First-principles data

compound; space group; case; method; remark; result
HfZrO4; Pc; Sc on Hf's site next to Sc on Hf's site, polar orthorhombic phase, Hf and Zr in alternate (001) planes, charge -1, spin 1/2, about C1 symmetry, nucleus: O with 2 Sc at 2.15 to 2.25 Å and 1 Zr at 2.25 Å, with the most spin; DD-PBE0 on HSE06 geometries; this charge is never the stable one; "isotropic ¹⁷O hyperfine coupling a -41.9 MHz; axial ¹⁷O hyperfine coupling b (A∥ = a + 2b) -121 MHz; quadrupole coupling eQVzz/h of ¹⁷O -14.1 MHz; net spin on the atom (in its Voronoi cell) 0.817 electrons"
monoclinic zirconium oxide; P2_1/c; magnesium–tantalum complex (Mg_Zr–Ta_Zr), charge 0, spin 1/2, about C1 symmetry, nucleus: O with 3 Zr at 2.03 to 2.18 Å, 2.92 Å from the atom with the most spin; r²SCAN on HSE06 geometries; "this charge is never the stable one; in a test radical the isotropic part was over 25% off the all-electron value"; "isotropic ¹⁷O hyperfine coupling a -5.49 MHz; axial ¹⁷O hyperfine coupling b (A∥ = a + 2b) -5.65 MHz"